First-principles data

1. pyrite-type nickel disulphide: PBE bulk elastic modulus 105 GPa; vs measured: bulk modulus 109 GPa (vaesite, linear P-V fit to 4 GPa, static compression)
2. NaGa2H7 (P21/c, no. 14): r2SCAN bulk elastic modulus 6 GPa
3. ScTiCr2B6 (Amm2, no. 38), ISPIN = 1: r2SCAN bulk elastic modulus 257 GPa
4. BaV(PO4)2 (C2/m, no. 12): r2SCAN+rVV10 bulk elastic modulus 71 GPa
5. Gd2AlGe2 (P4/mbm): r2SCAN bulk elastic modulus 81 GPa
6. caesium hexafluoroantimonate (R-3, no. 148): r2SCAN bulk elastic modulus 14 GPa
7. Ir2B3 (P63/mmc, no. 194), ISPIN = 1: r2SCAN bulk elastic modulus 301 GPa
8. orthorhombic MgGeN2 (Pna21): r2SCAN bulk elastic modulus 162 GPa
9. WPdP8 (P-31c, no. 163): r2SCAN bulk elastic modulus 154 GPa
10. YPdSb (P63mc, no. 186): r2SCAN bulk elastic modulus 93 GPa
11. monoclinic gallium sesquioxide: r2SCAN+rVV10 bulk elastic modulus 186 GPa; vs measured: bulk modulus 202 GPa (β)
12. beryllium chromite (Pnma, no. 62): r2SCAN+U bulk elastic modulus 222 GPa